(11-20)-oriented trigonal ordered Sc0.25Al0.75N surface [P3m1], slab thickness = 8.0 Å
functional: r2SCAN+rVV10
ionization energy: 5.1 eV

trigonal ordered GaSb0.25As0.75 [P3m1], neutral missing gallium atom (VGa) (site 4 of 4), 32-atom simulation cell
functional: DFT-PBEsol
remark: doubtful
cell spin magnetic moment: 0.173 μB
max. atomic spin moment ms: 0.020 μB